CuCd4O5 (I4/m), start: HSE06 by spin-polarised G0W0 from HSE06 → separation between the conduction band edge and the lowest unoccupied d level in G₀W₀ starting from HSE06 2.09 eV